First-principles data

HSEsol gives Cs10AsNS8Cl4 [Imm2, orthorhombic] a computed band gap including spin-orbit coupling of 2.49 eV, a ρ of 3.32 g cm⁻³ and a signed distance to the hull of all other phases (positive above) of 192 meV per atom.

an optimally tuned hybrid (PBE-based) gives Sr2MgWO6 [P21/c] a tuned SR EXX fraction of 25.3 % and a spread of the Wannier function used for tuning of 1.21 Å².

r2SCAN predicts that tetragonal pentavanadium trisilicide has a ρ of 5.48 g cm⁻³, a signed distance to the hull of all other phases (positive above) of -74 meV per atom, an E_coh of 5.28 eV/atom and a DOS(EF) of 0.58 per eV per atom. Measurements on it find a density of 5.33 g/cm³ (tetragonal, W5Si3 type, high-temperature phase).

a search for hops corrected in HSE06 (with a learned potential, which alone relaxed some or all structures) gives Gd2Sn2O7 [Fd-3m] (ion: Cu, by: interstitial, directions: 1) a copper interstitial migration energy along the most favorable pathway (HSE06) of 1.524 eV.

TASK predicts that YSbSe3 [Pnma, orthorhombic] has a computed Eg^dir − Eg (TASK) of 0.08 eV.

r²SCAN+rVV10 gives titanium(IV) carbonate [Pa-3, cubic] a magnetization M of 0.00 Bohr magnetons per atom.

r²SCAN+rVV10 predicts that AsS2 [C2/m, monoclinic] (remark: no self-trapped carrier was found) has an EST(h⁺) of 0.00 eV.

DD-RSH-CAM with spin-orbit coupling predicts that indium monoxide [I4/mmm, tetragonal] has a computed DD-RSH-CAM Eg(min. direct) − Eg(fundamental) of 0.00 eV.

r2SCAN predicts that CuNb3O8 [P2_1/c, monoclinic] has a ρ of 5.63 g cm⁻³, a signed distance to the hull of all other phases (positive above) of 18 meV per atom and an E_coh of 6.40 eV/atom.

BEEF-vdW gives TaW7 [P4/mmm, tetragonal] a ρ of 18.62 g cm⁻³ and a DOS(EF) of 0.31 per eV per atom.

r2SCAN predicts that LiLuW2O8 [P2/c] has a magnetization M of 0.00 Bohr magnetons per atom.

r²SCAN+rVV10 predicts that BaIn2Al2 [I4/mmm] has a shear modulus of 34 GPa and a modulus of elasticity of 83 GPa.

r²SCAN+rVV10 predicts that BaSb2 [P2_1/m, monoclinic] has a mean E_vac for a set of vacancies of 0.71 eV.

r2SCAN gives AgCd2AlSe4 [I-42m, tetragonal] a heat of formation of -0.75 eV/atom.

r2SCAN predicts that WFe15P64 [P1] has a magnetization M of 0.00 Bohr magnetons per atom.

RPBE gives CdGe3Te4 (111) [Pm, monoclinic] (remark: relaxed again to a volume 10% larger than its try's) an adsorption energy of atomic hydrogen at the GGA-RPBE level of 0.80 eV.